Ba2SnSe2S2 (Ama2)
functional: r2SCAN+rVV10
ρ_calc: 4.66 g/cm3
ΔE vs. competing phases: -11 meV per atom
cohesive energy: 4.44 eV per atom

Zn₂Ge₃O₈ (C2/m)
functional: a photodiode's simulation (drift-diffusion, with HSE06's gap and AMSET on r2SCAN's bands)
bandwidth × quantum efficiency: 0.00 GHz
quantum efficiency under 355 nm illumination: 0.00 %

Mg₂ZnP₂ (P3m1)
functional: r2SCAN
heat of formation: -0.64 eV per atom

Li₂SiSe₃ (Cc)
functional: HSE06
calculated Eg^dir: 3.59 eV

HfCo₃B₂ (P6/mmm)
functional: r2SCAN
bulk modulus: 273 GPa

TlSe-type InGaTe₂
functional: r2SCAN+rVV10, with independent particles
film extinction coefficient at 248 nm: 2.52
thin-film refractive index (n) at λ = 248 nm: 1.71

Y₃AlN (Pm-3m)
functional: r2SCAN
shear modulus of elasticity: 72 GPa
Young's modulus: 172 GPa

Ag₂ZnSiTeSe₃ (Cm)
functional: ensemble Monte Carlo (on r2SCAN's valleys corrected by HSE06)
electron velocity roll-off from the peak field Ep to 2E_p: 24 %
maximum of the electron velocity–field curve: 1.56 10⁷ cm/s
field required for 90% of maximum electron velocity: 16 kV/cm
longitudinal electron mobility (∥ E, Monte Carlo): 1100 cm²/(V s)
electric field at peak electron drift velocity: 21 kV/cm
average electron energy at 100 kV/cm: 0.662 eV

Zn₃Te₂Se (Imm2)
functional: r2SCAN+rVV10
V/N: 26.1 Å³/atom

Hg₂Cd (I4/mmm)
functional: r2SCAN
mean imaginary relative permittivity ε″ due to interband transitions in the 800–2500 nm range: 37.7
mean absorption cross section per unit volume of a small sphere in water at wavelengths from 700 to 1350 nm: 2.9 μm² per μm³
mean absorption cross section per unit volume of a small sphere in water at wavelengths from 400 to 700 nm: 13.3 μm² per μm³

Pb₂Mn₂CrO₉ (P-1)
functional: r2SCAN+U
ρ_calc: 6.51 g/cm3
ΔE vs. competing phases: -6 meV per atom

NbAsO5 (C2/c)
functional: r2SCAN+rVV10
heat of formation: -2.11 eV per atom

ScOs₃B₄ (Cmcm)
functional: a learned potential, quasi-harmonic to first order, on a structure that the potential relaxed and DFT didn't
average linear thermal expansion coefficient at room temperature (machine-learning potential): 5.4 ppm/K
average linear CTE (300–1000 K, MLIP): 6.5 ppm/K
average Grüneisen parameter at room temperature from a machine-learning potential: 1.62
constant-volume temperature derivative of pressure at room temperature from a machine-learned force field: 4.73 MPa/K
a-axis CTE at room temperature (MLIP): 7.4 ppm/K
αb (300 K, MLIP): 3.8 ppm/K

lead-tin yellow type I (Pb₂SnO₄) (P4₂/mbc)
functional: r2SCAN
heat of formation: -1.54 eV per atom

Mg₈ZnN₆(10-10) (P6₃/mcm)
functional: r2SCAN
surface formation energy: 1.51 J/m^2

BaCa₆Mg₆ (Immm)
functional: r2SCAN
net magnetic moment μ: 0.00 μB per atom

ZrMoN₂ (P6₃/mmc)
functional: r2SCAN+rVV10
ρ_calc: 8.25 g/cm3
ΔE vs. competing phases: 341 meV per atom
cohesive energy: 6.41 eV per atom
electronic density of states at the Fermi level N(EF): 0.27 per eV per atom

InGe2Bi (I-42d)
functional: r2SCAN+rVV10
V/N: 30.4 Å³/atom

ScGa(BO₃)₂ (R-3)
functional: r2SCAN
V/N: 9.3 Å³/atom

PbHgSe (Cmme)
functional: LDA
ρ_calc: 10.32 g/cm3
ΔE vs. competing phases: 60 meV per atom
electronic density of states at the Fermi level N(EF): 0.10 per eV per atom

FeNiAl5 (Cmcm)
functional: phonons alone in r2SCAN, at 300 K
r2SCAN electron mean free path at room temperature: 13.0 nm

ZrVO₄ (P2/c)
functional: r2SCAN+U
calculated Eg^dir: 1.43 eV
calculated Eg (with SOC): 1.36 eV

KPt₂S₃ (R-3m), gap: HSE06, wavelength: 1550, thickness: 500
functional: r2SCAN with independent particles and HSE06's gap, at long wavelengths
static refractive index in the independent-particle approximation: 2.76
long-wavelength birefringence in the independent-particle approximation: 0.610

SrZnBi₂ (I4/mmm)
functional: r2SCAN, with independent particles
film extinction coefficient at 365 nm: 2.91
thin-film refractive index (n) at λ = 365 nm: 2.53